{"compound": "clean Cu(111)", "system": "O atom (bonded to C, and to Cu of the surface) of intact adsorbed acetic acid, coverage 1.14 per nm²", "method": "r2SCAN ΔSCF on r2SCAN+rVV10 geometries", "remark": "not checked against measurements", "core-level O 1s binding-energy shift (relative to O bonded to C in gaseous AcOH, after adding the adsorbate-free surface's work function) [eV]": -1.13, "initial-state part of the O 1s shift (relative to O bonded to C in gaseous AcOH, after adding the adsorbate-free surface's work function) [eV]": 1.83, "final-state (screening) part of the O 1s shift (relative to O bonded to C in gaseous AcOH, after adding the adsorbate-free surface's work function) [eV]": -2.96}